Calculated properties

compound; case; method; remark; net Ru gain per ALD cycle at a substrate temperature of 100 °C [atoms/nm²]; net Ru gain per ALD cycle at a substrate temperature of 200 °C [atoms/nm²]
CpRu(CO)2Et + H2O thermal ALD of Ru on an Ru(10-11) substrate; doses: 10 Pa for 2 s then 100 Pa for 10 s, with 5 s purges; a mean-field microkinetic model on r²SCAN+rVV10//rev-vdW-DF2 (worse than guessing on published processes); "this model missed its lab check; the model has no sink for the precursor's carbon, so any that stays limits growth; no growth of Ru, with solid C favoured; that may be false, as this functional puts deposition too far uphill"; 0.00; 0.00